{"compound": "GeZr2O6", "space_group": "C2", "system": "+1.5% uniaxial strain along [001]", "method": "GGA-PBE", "maximum first-shell bond length around oxygen [Å]": 1.966}
{"compound": "Al7As6Ga2P3", "space_group": "Cm, #8", "system": "-4.5% uniaxial strain along [100]", "method": "GFN1-xTB (tight binding)", "E(ε) − E(0) [meV per atom]": 12.07, "stress along the uniaxial loading direction (positive for tension) [GPa]": -3.819}
{"compound": "Ba2O6ScTa", "space_group": "Amm2, #38", "system": "+0.5% uniaxial strain along [010]", "method": "GGA-PBE", "maximum first-shell bond length around oxygen [Å]": 2.218, "mean strain normal to the load axis [%]": -0.098}
{"compound": "Li3NbO8V3", "space_group": "C2/m, #12", "system": "-1.5% biaxial strain in the (001) plane", "method": "GGA-PBE", "DOS within ~0.4 eV of EF [states/eV per atom]": 0.416, "near-EF spin polarization [%]": 14.27, "maximum spin magnetic moment on a single atom [μB]": 1.494}
{"compound": "AgCuSn", "space_group": "I4/mmm, #139", "method": "GGA-PBE", "DOS within ~0.2 eV of EF [states/eV per atom]": 0.338}
{"compound": "Sr2PbTi3O9", "space_group": "P4/mmm", "method": "r²SCAN", "remark": "doubtful", "orientationally averaged effective hole mass (harmonic average) [m_e]": 1.431}
{"compound": "AlGaIn2P4", "space_group": "P-4m2, #115", "system": "+1% biaxial strain in the (001) plane", "method": "GLLB-SC", "orientationally averaged effective hole mass (harmonic average) [m_e]": 0.260}
{"compound": "Cd3SeTe2", "space_group": "P3m1, #156", "system": "+0.5% uniaxial strain along [1-100]", "method": "GGA-PBE", "E(ε) − E(0) [meV per atom]": 0.070, "stress along the uniaxial loading direction (positive for tension) [GPa]": 0.191}
{"compound": "AlNi", "space_group": "P2_13, #198", "method": "GGA-PBEsol", "remark": "doubtful: it includes the strain energy of another functional's geometry", "ΔEf [eV atom⁻¹]": -0.64, "measured": "AlNi (β′, Pm-3m): formation enthalpy -118 kJ/mol, or -0.611 eV/atom (298 K)"}
{"compound": "antifluorite Na2Te", "method": "GW (G0W0 from PBE)", "calculated energy gap [eV]": 3.36}
{"compound": "CuInO2", "space_group": "Pna2_1, #33", "system": "at 8 GPa", "method": "GGA-PBE", "ρ_calc [g/cm^3]": 6.840, "average nearest-neighbor distance [Å]": 1.954, "d_min(Cu–any atom) [Å]": 1.904}
{"compound": "MoO5Zr", "space_group": "Pm, #6", "system": "+2% biaxial strain in the (010) plane", "method": "GW (G0W0 from PBE)", "calculated minimum direct band gap [eV]": 2.916}